Calculated properties

Formula, System, Functional, Remark, Minimum energy thermochemically required for the reaction at 0 K [eV]
gas-phase dissociative ionization e⁻ + Mg(NH2)(NHtBu) → Mg(NH2) + NHtBu⁺ (rearranged) + 2 e⁻, -, r2SCAN-D4//ωB97X-D3(BJ), not checked against measurements, 8.10
gas-phase dissociative electron attachment e⁻ + InMe2(OAc) → InMe(OAc) + CH3⁻, -, CCSD(T)//ωB97X-D3(BJ), not checked against measurements, 2.75
electron-impact cracking of TeCl(NiPr2) gas to TeCl⁺ + NiPr2 + 2e⁻, -, ωB97M-V//ωB97X-D3(BJ), not checked against measurements, 10.84
gas-phase dissociative electron attachment e⁻ + LaH(OEt)2 → LaH(OEt)⁻ + OEt, -, B2GP-PLYP-D3(BJ)//ωB97X-D3(BJ), not checked against measurements; a structure keeps a stray imaginary mode, 4.12
gas-phase ion-pair formation e⁻ + GeCl2(NMe2) → GeCl2⁻ + NMe2⁺ (rearranged) + e⁻, -, CCSD(T)//ωB97X-D3(BJ), not checked against measurements, 5.59
gas-phase dissociative electron attachment e⁻ + AsMe2(NHtBu) → AsMe2 + NHtBu⁻, -, CCSD(T)//ωB97X-D3(BJ), not checked against measurements, 1.96
the gas-phase dissociative electron attachment e⁻ + SeMe(tBu) → SeMe⁻ + tBu, -, CCSD(T)//ωB97X-D3(BJ), not checked against measurements, 0.82
gas-phase dissociative electron attachment e⁻ + AsCl2(hmds) → AsCl(hmds)⁻ + Cl, hmds: bis(trimethylsilyl)amido, B2GP-PLYP-D3(BJ)//ωB97X-D3(BJ), not checked against measurements, 1.65
gas-phase dissociative ionization e⁻ + Fe(C2Me2)(CO)4 → Fe(C2Me2)(CO)3 + CO⁺ + 2 e⁻, C2Me2: 2-butyne, PBE0-D3(BJ)//ωB97X-D3(BJ), not checked against measurements, 14.74
gas-phase dissociative ionization e⁻ + GaPhCl2 → GaCl2 + Ph⁺ + 2 e⁻, -, CCSD(T)//ωB97X-D3(BJ), not checked against measurements, 12.02
gas-phase ion-pair formation e⁻ + LaH(OEt)2 → LaH(OEt)⁺ + OEt⁻ + e⁻, -, PBE0-D3(BJ)//ωB97X-D3(BJ), not checked against measurements, 8.19
the gas-phase dissociative ionization e⁻ + Al(NMe2)3 → Al(NMe2)2⁺ + NMe2 + 2 e⁻, -, CCSD(T)//ωB97X-D3(BJ), not checked against measurements, 10.29